RPBE on r2SCAN geometries gives Pd on Hf's site in amorphous Hf41Si11N48 (mean over sites) (remark: not checked against measurements; a learned potential made the glass; other atoms move most in some hops; some hops don't start from their lowest state; sites were chosen for an easy hop of the host's atom) an Em (hop into adjacent Hf vacancy) of 0.98 eV.

RPBE on r2SCAN geometries gives an P atom occupying an Hf site in amorphous Hf41Si11N48 (mean over sites) (remark: not checked against measurements; a learned potential made the glass; other atoms move most in some hops; sites were chosen for an easy hop of the host's atom) an Em (hop into adjacent Hf vacancy) of 1.42 eV.